[r²SCAN] Zn₄BaO₅ [I4̄]: mass density = 5.86 g/cm³, formation energy with respect to competing phases = 71 meV per atom, cohesive energy (E_coh) = 4.00 eV/atom
[r2SCAN+rVV10] Mo₂Se₅ [R3̄m]: heat of formation = -0.45 eV/atom
[GW (G0W0 from r2SCAN)] Lu₂CdN₈O₂₄ [I4̄], start: r²SCAN: calculated band-gap energy = 7.78 eV
[r2SCAN+U] Fe₁₇Rb₁₃O₃₂ [C2]: net magnetization = 0.08 μB/atom
[r²SCAN] BiRuO4 [P21/c]: mass density = 8.21 g/cm³, formation energy with respect to competing phases = 7 meV per atom, cohesive energy (E_coh) = 4.52 eV/atom
[r2SCAN+D4] VSe₂ [Pa3̄]: mass density = 5.75 g/cm³, formation energy with respect to competing phases = 33 meV per atom
[r2SCANh] Ba₃P₂F₄ [C222]: calculated lowest direct bandgap = 1.28 eV, calculated Eg^SOC = 1.28 eV, mass density = 4.33 g/cm³, formation energy with respect to competing phases = 34 meV per atom
[r2SCAN+rVV10] CdCo₂NbP₃ [Pm]: heat of formation = -0.41 eV/atom